Calculated properties

Within r2SCAN, BaAg(SO4)2 [P-1] is found to have an elastic stiffness C24 of 0.4 GPa, an elastic stiffness C25 of -3.9 GPa, an elastic stiffness C26 of 0.4 GPa, an elastic stiffness C34 of -13.3 GPa, an elastic stiffness C35 of -0.4 GPa and an elastic stiffness C36 of 1.3 GPa.

Ca₂SiN₂ [Cmce, No. 64] was studied in r2SCAN, where its elastic stiffness C44 equals 58.2 GPa, its elastic stiffness C55 equals 22.7 GPa and its elastic stiffness C66 equals 70.0 GPa.